First-principles data

Ti3Co4Al (space group #123) was studied in r²SCAN, where its average volume per atom equals 12.9 Å³/atom.
NaScTe2 (space group P63/mmc) was studied in TM, where its average volume per atom equals 28.7 Å³/atom.
Within GAM, Sn2HgSeTe2 (space group #139) is found to have an average volume per atom of 35.4 Å³/atom.
Within PBEsol, Cs5AuO2Te (space group P4/mmm) is found to have an average volume per atom of 37.7 Å³/atom.
Within LDA+U, K2CdCl2Br2 (space group I4/mmm) is found to have an average volume per atom of 29.2 Å³/atom.
MgIr2Al2 (space group #59) was studied in PBEsol, where its average volume per atom equals 15.9 Å³/atom.
Ga4AlInN6 (space group #65) (uniaxial [001] strain of -1.6%) was studied in GFN1-xTB (tight binding), where its average volume per atom equals 11.3 Å³/atom.
Within r²SCAN, X2-Sc2SiO5 (+0.75% (001) biaxial strain) is found to have an average volume per atom of 11.9 Å³/atom.